At the r2SCAN level, AgAuZnGeSe$_4$ (I$\bar{4}$) (remark: doubtful: the cell and its end members may not have kept one structure) shows an excess enthalpy over a mechanical mixture of I$\bar{4}$ Ag$_2$ZnGeSe$_4$ and I$\bar{4}$ Au$_2$ZnGeSe$_4$ of 0.078 meV/atom.